First-principles data

According to HSE06 on r2SCAN geometries, InAlP2:Ge (P-4m2, 12.5% of In sites, [Ge] = 1.4×10²¹ cm⁻³) (neutral dopants arranged periodically in an ordered alloy, fixed undoped r2SCAN cell, without spin-orbit interaction) (remark: not checked against measurements) has an energy of the electron valley a fraction 0.21 from Γ toward Z, referenced to the CBM, undoped host of 0.136 eV and an undoped-host energy of the conduction-band valley at R measured from the conduction band minimum of 0.327 eV.
At the LAK on r2SCAN geometries level, InAlP2 (P-4m2) doped with cadmium to 3.4×10²⁰ cm⁻³ (3.12% of the indium sites) (neutral dopants arranged periodically in an ordered alloy, fixed undoped r2SCAN cell, without spin-orbit interaction) (remark: not checked against measurements) shows an energy of the electron valley a fraction 0.21 from Γ toward Z, referenced to the CBM, undoped host of 0.137 eV, a variation with doping of Ec − E_CBM for the valley at 0.21 of the way from Γ to Z of -0.001 eV, an undoped-host energy of the conduction-band valley at R measured from the conduction band minimum of 0.323 eV and a doped-minus-undoped energy of the conduction valley at R relative to the conduction band edge of -0.002 eV.